First-principles data

Compound	Space group	Theory	Result
Cu2Sb	Fm-3m	WC	DOS near E_F (about ±0.2 eV) 0.369 states/eV per atom; mean Fermi speed 9.179 10⁵ m/s
Sc2PbSnO6	R-3, No. 148	BLYP	volume per atom 15.3 Å^3/atom